First-principles data

2×1-reconstructed Si(100) with each dimer atom terminated by one H, reaction Si-H* + AlMe3 → Si-AlMe2* + CH4 (ligand exchange on a hydrogen-ended surface), 1.18 nm² supercell | transition-state theory on ωB97M-V//r²SCAN+rVV10 with a CCSD(T) cluster correction (remark: not checked against measurements) | log k (base 10, s⁻¹) referenced to the adsorbed state, T = 300 °C 1.7 | log k (base 10, s⁻¹) referenced to the adsorbed state, T = 400 °C 3.3
GaN(10-10), with one NH2 on each top Ga and one H on each top N, reaction N-H* + GaMe3 → N-GaMe2* + CH4 (first ligand exchange), 0.99 nm² cell | transition-state theory on ωB97M-V//r²SCAN+rVV10 (remark: r2SCAN+rVV10 missed its lab check on barriers; a higher saddle may lie on the way) | log k (base 10, s⁻¹) referenced to the adsorbed state, T = 100 °C -7.7 | log k (base 10, s⁻¹) referenced to the adsorbed state, T = 200 °C -3.4 | log k (base 10, s⁻¹) referenced to the adsorbed state, T = 300 °C -0.6 | log k (base 10, s⁻¹) referenced to the adsorbed state, T = 400 °C 1.4
otherwise H-covered germanium(001)-2×1, strained by −3.0% in-plane, reaction Cl* + H* → HCl(g) (recombinative desorption) at the two atoms of one dimer (Ge-Cl and Ge-H), 2.41 nm² supercell | transition-state theory on HSE06-D3(BJ)//r²SCAN+rVV10 (remark: r2SCAN+rVV10 missed its lab check on barriers; the products lie above the transition state) | log₁₀ of the first-order rate constant for barrier crossing at 300 °C, in s⁻¹ -2.2 | log₁₀ of the first-order rate constant for barrier crossing at 400 °C, in s⁻¹ 0.1 | log₁₀ of the first-order rate constant for barrier crossing at 500 °C, in s⁻¹ 1.8
hydroxylated monoclinic HfO2(-111) surface with terminal and bridging OH densities of 2.3 and 2.3 nm⁻², respectively, reaction O-H* + O-HfBr3* → (O)2HfBr2* + HBr (later ligand exchange; following O-H* + HfBr4 → O-HfBr3* + HBr; the grafted Hf is bonded to two O and one OH of the surface), 1.31 nm² supercell | transition-state theory on HSE06-D3(BJ)//r²SCAN+rVV10 (remark: r2SCAN+rVV10 missed its lab check on barriers; a lower path may exist; other bonds change too; the products lie above the transition state; the saddle may be that of another motion) | log₁₀ of the first-order rate constant for barrier crossing at 100 °C, in s⁻¹ -13.1 | log₁₀ of the first-order rate constant for barrier crossing at 200 °C, in s⁻¹ -7.5 | log₁₀ of the first-order rate constant for barrier crossing at 300 °C, in s⁻¹ -3.8 | log₁₀ of the first-order rate constant for barrier crossing at 400 °C, in s⁻¹ -1.3
α-cristobalite SiO2(101) with 4.9 single Si-OH groups per nm², reaction O-H* + MgCp2 → O-Mg(C5H5)* + CpH (first ligand exchange), 1.63 nm² supercell | transition-state theory on rev-vdW-DF2//r²SCAN+rVV10 (remark: r2SCAN+rVV10 missed its lab check on barriers; the products lie above the transition state) | log k (base 10, s⁻¹) referenced to the adsorbed state, T = 100 °C 10.0 | log k (base 10, s⁻¹) referenced to the adsorbed state, T = 200 °C 10.5 | log k (base 10, s⁻¹) referenced to the adsorbed state, T = 300 °C 10.9 | log k (base 10, s⁻¹) referenced to the adsorbed state, T = 400 °C 11.2
Ru(0001) with 1.0 F per nm² on its terrace, etch step *RuOF2 + *F → RuOF3(g) (the Ru is an adatom, and takes F from the terrace), 1.01 nm² cell | transition-state theory on rev-vdW-DF2//r²SCAN+rVV10 (remark: not checked against measurements; a structure isn't fully relaxed; its electronic state is in doubt; the products lie above the transition state) | log10 of the barrier-crossing rate constant in s⁻¹ at 25 °C 2.7 | log10 of the barrier-crossing rate constant in s⁻¹ at 250 °C 6.8 | log10 of the barrier-crossing rate constant in s⁻¹ at 600 °C 9.0
W(110) with 3.5 F per nm² on its terrace, etch step *WF + *F → WF2(g) (the W is an adatom, and takes F from the terrace), 1.13 nm² cell | transition-state theory on rev-vdW-DF2//r²SCAN+rVV10 (remark: not checked against measurements; the products lie above the transition state) | log10 of the barrier-crossing rate constant in s⁻¹ at 25 °C 2.3 | log10 of the barrier-crossing rate constant in s⁻¹ at 250 °C 6.8 | log10 of the barrier-crossing rate constant in s⁻¹ at 600 °C 9.2
H/Si(001)-(2×1), H-covered everywhere but the reaction site, reaction SiH3* → SiH* + H2(g) (elimination from an adsorbed fragment; the group's H leaves with one of its own H atoms) at the two atoms of one dimer (Ge-SiH3 and Ge-H), 2.36 nm² supercell | transition-state theory on r²SCAN+rVV10 (remark: not checked against measurements) | log₁₀ of the first-order rate constant for barrier crossing at 400 °C, in s⁻¹ -2.2 | log₁₀ of the first-order rate constant for barrier crossing at 600 °C, in s⁻¹ 1.4 | log₁₀ of the first-order rate constant for barrier crossing at 800 °C, in s⁻¹ 3.6 | log₁₀ of the first-order rate constant for barrier crossing at 1000 °C, in s⁻¹ 5.2
hydroxyl-terminated α-Al2O3(0001), 15.3 bridging OH per nm², reaction O-H* + AlMe2Cl → O-AlMeCl* + CH4 (first ligand exchange), 1.37 nm² supercell | transition-state theory on ωB97M-V//r²SCAN+rVV10 (remark: r2SCAN+rVV10 missed its lab check on barriers) | log k (base 10, s⁻¹) referenced to the adsorbed state, T = 100 °C 3.5 | log k (base 10, s⁻¹) referenced to the adsorbed state, T = 200 °C 5.4 | log k (base 10, s⁻¹) referenced to the adsorbed state, T = 300 °C 6.7 | log k (base 10, s⁻¹) referenced to the adsorbed state, T = 400 °C 7.5
amorphous HfOF2, ligand transfer F* + AlCl(CH3)2 → CH3* + AlFCl(CH3), which hands CH3 to a top Hf atom (originally bonded to 6 F), 1.39 nm² cell | transition-state theory on r²SCAN+rVV10 (remark: this method missed its lab check on barriers; a higher saddle may lie on the way; a lower path may exist; one site of one small amorphous model; the barrier may be largely the molecule's release from another site; the products lie above the transition state) | common logarithm of the elementary-step rate constant in s⁻¹ at 150 °C, referenced to the adsorbed state -2.5 | common logarithm of the elementary-step rate constant in s⁻¹ at 250 °C, referenced to the adsorbed state 0.2 | common logarithm of the elementary-step rate constant in s⁻¹ at 350 °C, referenced to the adsorbed state 2.1
otherwise hydrogen-covered (0001) face of 4H-SiC with bilayer steps, reaction C2H5* → H* + C2H4(g) (β-hydride elimination; the group's β H atom goes to the C atom that bore the alkyl) at two neighbouring atoms of a step's edge (C-C2H5 and C-H), 2.62 nm² supercell | transition-state theory on r²SCAN+rVV10 (remark: not checked against measurements; a lower path may exist) | log₁₀ of the first-order rate constant for barrier crossing at 1100 °C, in s⁻¹ 2.5 | log₁₀ of the first-order rate constant for barrier crossing at 1350 °C, in s⁻¹ 4.4 | log₁₀ of the first-order rate constant for barrier crossing at 1600 °C, in s⁻¹ 5.8
unpassivated clean AlN(10-10) surface, reaction NH3(g) → NH2* + H* (dissociative adsorption; NH2 goes to the Al atom and H to the N atom) at two bonded surface atoms (bare Al and bare N), 1.23 nm² supercell | transition-state theory on HSE06-D3(BJ)//r²SCAN+rVV10 (remark: r2SCAN+rVV10 missed its lab check on barriers) | log k (base 10, s⁻¹) referenced to the adsorbed state, T = 1100 °C 11.0 | log k (base 10, s⁻¹) referenced to the adsorbed state, T = 1350 °C 11.4 | log k (base 10, s⁻¹) referenced to the adsorbed state, T = 1600 °C 11.7
β-phase Si3N4(0001) with surface group densities of 6.0 nm⁻² (NH2) and 6.0 nm⁻² (NH), reaction N-H* + SiMe3Cl → N-SiMe3* + HCl (first ligand exchange), 1.50 nm² supercell | transition-state theory on r²SCAN+rVV10 (remark: this method missed its lab check on barriers) | log k (base 10, s⁻¹) referenced to the adsorbed state, T = 300 °C 2.5 | log k (base 10, s⁻¹) referenced to the adsorbed state, T = 400 °C 3.7
Re(0001) bearing 3.8 terrace O per nm², etch step *ReO + *O → ReO2(g) (the Re is an adatom, and takes O from the terrace), 1.05 nm² supercell | transition-state theory on RPBE//r²SCAN+rVV10 (remark: not checked against measurements; the products lie above the transition state) | log10 of the barrier-crossing rate constant in s⁻¹ at 25 °C 2.2 | log10 of the barrier-crossing rate constant in s⁻¹ at 250 °C 6.5 | log10 of the barrier-crossing rate constant in s⁻¹ at 600 °C 8.8
OH-covered a-InGaZnO4 with 6.9 OH nm⁻², reaction O-Zr(NEtMe)3* + H2O → O-Zr(NEtMe)2(OH)* + HNEtMe (co-reactant's ligand exchange; following O-H* + Zr(NEtMe)4 → O-Zr(NEtMe)3* + HNEtMe; the grafted Zr is bonded to one O and one OH of the surface), 1.16 nm² supercell | transition-state theory on r²SCAN+rVV10 (remark: this method missed its lab check on barriers; a barrierless path may exist; a lower path may exist; one patch of a glass that a learned potential made) | log k (base 10, s⁻¹) referenced to the adsorbed state, T = 100 °C 9.6 | log k (base 10, s⁻¹) referenced to the adsorbed state, T = 200 °C 10.2 | log k (base 10, s⁻¹) referenced to the adsorbed state, T = 300 °C 10.6 | log k (base 10, s⁻¹) referenced to the adsorbed state, T = 400 °C 10.9
otherwise clean GaN(10-10), with one Al atom in the nearest like top site that isn't bonded to the site, reaction H* + H* → H2(g) (recombinative desorption) at two bonded surface atoms (Ga-H and N-H), 1.32 nm² cell | transition-state theory on RPBE//r²SCAN+rVV10 (remark: r2SCAN+rVV10 missed its lab check on barriers) | log₁₀ of the first-order rate constant for barrier crossing at 700 °C, in s⁻¹ 1.6 | log₁₀ of the first-order rate constant for barrier crossing at 900 °C, in s⁻¹ 3.6 | log₁₀ of the first-order rate constant for barrier crossing at 1100 °C, in s⁻¹ 5.1
hydrogen-terminated Si(001)-2×1 surface with one antimony atom on the nearest equivalent top-layer site that is not bonded to the reacting site, reaction H* + H* → H2(g) (recombinative desorption) at neighbouring atoms of two dimers in one row (Si-H and Si-H), Sb site unoccupied by H, 2.36 nm² periodic cell | transition-state theory on r²SCAN+rVV10 (remark: this method missed its lab check on barriers) | log₁₀ of the first-order rate constant for barrier crossing at 400 °C, in s⁻¹ -3.1 | log₁₀ of the first-order rate constant for barrier crossing at 600 °C, in s⁻¹ 0.9 | log₁₀ of the first-order rate constant for barrier crossing at 800 °C, in s⁻¹ 3.4 | log₁₀ of the first-order rate constant for barrier crossing at 1000 °C, in s⁻¹ 5.1
hydroxylated anatase TiO2(001) with 4.7 terminal OH/nm², reaction O-TiCl3* + H2O → O-TiCl2(OH)* + HCl (co-reactant's ligand exchange; following O-H* + TiCl4 → O-TiCl3* + HCl; the grafted Ti is bonded to one O and one OH of the surface), 1.28 nm² supercell | transition-state theory on HSE06-D3(BJ)//r²SCAN+rVV10 (remark: r2SCAN+rVV10 missed its lab check on barriers; a higher saddle may lie on the way; the barrier may be largely the molecule's release from another site) | log k (base 10, s⁻¹) referenced to the adsorbed state, T = 400 °C 5.7
unpassivated clean InP(110) surface, reaction Zn(CH3)2(g) → ZnCH3* + CH3* (dissociative adsorption; ZnCH3 goes to the P atom and CH3 to the In atom) at two bonded surface atoms (bare In and bare P), 1.47 nm² supercell | transition-state theory on HSE06-D3(BJ)//r²SCAN+rVV10 (remark: r2SCAN+rVV10 missed its lab check on barriers) | log k (base 10, s⁻¹) referenced to the adsorbed state, T = 400 °C 9.6 | log k (base 10, s⁻¹) referenced to the adsorbed state, T = 550 °C 10.2 | log k (base 10, s⁻¹) referenced to the adsorbed state, T = 700 °C 10.6
unpassivated clean GaAs(110) surface, reaction P (adatom) + As (top layer) → P (top layer) + As (adatom) (an adatom's exchange into the top layer), 1.35 nm² supercell | transition-state theory on RPBE//r²SCAN+rVV10 (remark: not checked against measurements; a lower path may exist) | log₁₀ of the first-order rate constant for barrier crossing at 400 °C, in s⁻¹ 7.4 | log₁₀ of the first-order rate constant for barrier crossing at 550 °C, in s⁻¹ 8.3 | log₁₀ of the first-order rate constant for barrier crossing at 700 °C, in s⁻¹ 9.0
Si(001)-(2×1):H with one As atom immediately below the reaction site, which is itself not part of the H coverage, reaction Cl* + H* → HCl(g) (recombinative desorption) at the two atoms of one dimer (Si-Cl and Si-H), 2.36 nm² supercell | transition-state theory on HSE06-D3(BJ)//r²SCAN+rVV10 (remark: r2SCAN+rVV10 missed its lab check on barriers; its electronic state is in doubt) | log₁₀ of the first-order rate constant for barrier crossing at 400 °C, in s⁻¹ -1.5 | log₁₀ of the first-order rate constant for barrier crossing at 600 °C, in s⁻¹ 2.0 | log₁₀ of the first-order rate constant for barrier crossing at 800 °C, in s⁻¹ 4.2 | log₁₀ of the first-order rate constant for barrier crossing at 1000 °C, in s⁻¹ 5.8
clean strained Si(001)-(2×1), ε∥ = −1.5%, reaction Te (adatom) + Si (top layer) → Te (top layer) + Si (adatom) (an adatom's exchange into the top layer), 2.29 nm² supercell | transition-state theory on r²SCAN+rVV10 (remark: not checked against measurements) | log₁₀ of the first-order rate constant for barrier crossing at 400 °C, in s⁻¹ -1.4 | log₁₀ of the first-order rate constant for barrier crossing at 600 °C, in s⁻¹ 1.9 | log₁₀ of the first-order rate constant for barrier crossing at 800 °C, in s⁻¹ 4.0 | log₁₀ of the first-order rate constant for barrier crossing at 1000 °C, in s⁻¹ 5.4
otherwise clean 2×1-reconstructed Si(001) with the first atom's dimer partner replaced by one P atom, reaction H* + H* → H2(g) (recombinative desorption) at neighbouring atoms of two dimers in one row (Si-H and Si-H), 2.36 nm² supercell | transition-state theory on RPBE//r²SCAN+rVV10 (remark: r2SCAN+rVV10 missed its lab check on barriers; a bare dimer is flat rather than buckled in some state) | log₁₀ of the first-order rate constant for barrier crossing at 400 °C, in s⁻¹ -0.8 | log₁₀ of the first-order rate constant for barrier crossing at 600 °C, in s⁻¹ 2.6 | log₁₀ of the first-order rate constant for barrier crossing at 800 °C, in s⁻¹ 4.8 | log₁₀ of the first-order rate constant for barrier crossing at 1000 °C, in s⁻¹ 6.3
Rh(111) bearing 4.0 terrace F per nm², etch step *RhF2 + *F → RhF3(g) (the Rh is an adatom, and takes F from the terrace), 0.99 nm² supercell | transition-state theory on rev-vdW-DF2//r²SCAN+rVV10 (remark: not checked against measurements; its electronic state is in doubt; r2SCAN+rVV10's magnetism here may be an artefact; the products lie above the transition state) | log10 of the barrier-crossing rate constant in s⁻¹ at 25 °C 6.3 | log10 of the barrier-crossing rate constant in s⁻¹ at 250 °C 9.2 | log10 of the barrier-crossing rate constant in s⁻¹ at 600 °C 10.7